First-principles data

non-polar orthorhombic (Pbcn) Hf0.5Zr0.5O2 with N on 1.56% of the anion sites and F on 1.56% of the anion sites, fully relaxed, single Hf$_{16}$Zr$_{16}$O$_{62}$NF SQS by r2SCAN (remark: not checked against measurements) → calculated E$_{gap}$ (counting any defect levels) 4.3 eV
amorphous ternary oxide containing indium and zinc in a mole ratio of 1 to 5, O atom (neighbours Zn at 1.99 Å (which has 4 O), Zn at 2.00 Å (4 O), Zn at 2.07 Å (4 O), In at 2.33 Å (6 O), In at 2.34 Å (6 O)), sample 5, generated by quenching, no defect introduced, smeared by 1 eV, energy axis anchored to the peak position measured for ZnO by r2SCAN with a full core hole (remark: such values missed their lab check; a learned potential made the glass) → O K-edge onset energy (σ = 0.25 Mb) 532.20 eV, normalized first moment of the O K-edge XAS spectrum over 528–548 eV 538.23 eV, position of the 1st of 4 absorption peaks at the O K edge 533.8 eV, energy of the 2nd of 4 peaks in the O K-edge XANES 535.8 eV, E$_{peak}$ (O K-edge absorption, peak 3 of 4) 537.7 eV, energy of the 4th of 4 peaks in the oxygen K-edge X-ray absorption spectrum 544.9 eV
Al(CH$_3$)$_2$Cl$_2$* → Al(CH$_3$)Cl$_2$* + CH$_3$* on Al-terminated NiAl(100) by harmonic transition-state theory on rev-vdW-DF2 (remark: this method missed its lab check on barriers; the barrier may be too low, as DFT didn't follow the whole path) → log₁₀ of the forward rate constant k$_f$ (s⁻¹) at 200 °C 9.4, log₁₀ of the forward rate constant k$_f$ (s⁻¹) at 300 °C 9.5, log₁₀ of the forward rate constant k$_f$ (s⁻¹) at 400 °C 9.6, log10 k$_b$ (s⁻¹ per site, unit coverages) at 300 °C 0.8
O interstitial near the amorphous Al$_2$O$_3$/amorphous InGaZn$_4$O$_7$ interface, distance to interface 1 = 5.1 Å, in a-Al$_2$O$_3$, CN(Al) = 3 at q = 0, CN(Al) = 3 at q = -2 by HSE06 (remark: one site in one model; the defect moves or rebonds away from this site; not converged with the cell's size; this method missed its lab check) → effective correlation energy U for defect charge q = -1 0.06 eV
ZnO(0001) (wurtzite, hydroxylated, 5.6 bridging OH/nm²), O atom (bonded to C, and to Zn of the surface; accepting an H bond from O) of intact adsorbed CO, surface coverage 0.92 nm⁻² by HSE06 ΔSCF on r2SCAN+rVV10 geometries (remark: not checked against measurements; the slab has an unscreened polarization field; a bond of the surface opens) → O 1s core-electron binding energy shift (ΔCEBE) relative to O bound to C in an isolated CO molecule -8.46 eV
bare hexagonal La2O3(0001), reaction La* + TaCl5(g) → [1 Ta in La's place, with 2 Cl adsorbed]* + LaCl3(g) at a top La atom (originally bonded to 6 O), 1.20 nm² cell by rev-vdW-DF2//r2SCAN+rVV10 (remark: not checked against measurements) → conversion reaction energy -2.81 eV
bilayer of H-WSTe (Te-W-S from the bottom) on H-WSTe (S-W-Te from the bottom) with its upper layer shifted 1/6 of the cell's long diagonal from AbA AbA stacking, sites lettered from the bottom, anions in capitals, AbA BcB is at 1/3 by r2SCAN+rVV10 (remark: not checked against measurements) → total energy relative to the AbA BcB configuration 37.26 meV per unit cell, d$_{int}$ (distance between the layers' facing atomic planes) 4.032 Å, potential step (top vacuum minus bottom vacuum) -2.7 mV
diamond (carbon), pair made of a H interstitial defect and a substitutional Mg dopant ($\mathrm{H_{i}}$–$\mathrm{Mg_{C}}$), ground-state structure at each charge state q by r2SCAN → (0/−1) defect level above the top of the valence band 1.66 eV, shift per unit pressure of the (0/-1) defect level measured from the valence band edge, E$_T$ − E$_V$ 2 meV/GPa, pressure derivative of the (0/-1) level depth below the conduction-band minimum 3 meV/GPa
amorphous In-Ga oxide (In:Ga = 1:1), Ga atom (neighbours O at 1.89, 1.90, 1.92 and 1.92 Å; H at 1.74 Å; nearest metal In at 2.97 Å; 1.74 Å from the defect) at interstitial H (charge -1; as H on metal; nearest metals Ga at 1.7 Å, In at 1.9 Å, Ga at 2.9 Å, Ga at 3.0 Å and In at 3.5 Å) by r2SCAN (remark: such values missed their lab check; a learned potential made the glass; usually not the lowest form at this charge) → C_Q(⁷¹Ga) 9.7 MHz, electric-field-gradient (EFG) asymmetry η 0.34
amorphous In-Ga-Zn oxide (In:Ga:Zn = 2:1:3), Ga atom (bonded to 4 O; 3.53 Å from the defect) at an O vacancy (charge +2; the missing O was bonded to 1 Ga and 3 Zn; nearest metals Zn at 2.3 Å, Zn at 2.4 Å, Zn at 2.6 Å, Ga at 3.0 Å and Zn at 3.4 Å) by r2SCAN (remark: not checked against measurements; a learned potential made the glass; without the cell's charged background, about 0.2 eV higher per unit of positive charge; with the core hole its sign may differ) → initial-state gallium 1s core-electron binding energy minus its mean value in the film without defects -0.23 eV, change in the atom's initial-state Ga 1s binding energy on introducing the defect -0.03 eV
AlNTi$_2$ (space group P6$_3$/mmc, No. 194), fluorine trapped by the nitrogen vacancy by RPBE on rescaled r2SCAN geometries (remark: not checked against measurements) → log10 of the vacancy concentration per host atom required to trap 50% of the F at 100 °C -12.0, log10 of the vacancy concentration per host atom required to trap 50% of the F at 400 °C -6.8, log10 of the vacancy concentration per host atom required to trap 50% of the F at 800 °C -4.4
the reaction Al(N(CH3)2)(MeCp)* → Al(MeCp)* + N(CH3)2* on Al-terminated D023-ZrAl3(110) by harmonic transition-state theory on r2SCAN+rVV10//rev-vdW-DF2 (remark: the same calculation in rev-vdW-DF2 missed its lab check on barriers) → log₁₀ of the forward rate constant k$_f$ (s⁻¹) at 200 °C 4.4, log₁₀ of the forward rate constant k$_f$ (s⁻¹) at 300 °C 6.0, log₁₀ of the forward rate constant k$_f$ (s⁻¹) at 400 °C 7.1, log10 k$_b$ (s⁻¹ per site, unit coverages) at 300 °C 4.3